Computed values

IrCp(cod)/H$_2$O$_2$ thermal ALD process for Ir on Ir(111), doses: 10 Pa for 2 s then 100 Pa for 10 s, with 5 s purges, cod: 1,5-cyclooctadiene; a mean-field microkinetic model on optB88-vdW//rev-vdW-DF2 (worse than guessing on published processes) (remark: this model missed its lab check; the model has no sink for the precursor's carbon, so any that stays limits growth; self-limited growth); net growth per cycle of iridium at a deposition temperature of 300 °C: 0.42 atoms/nm²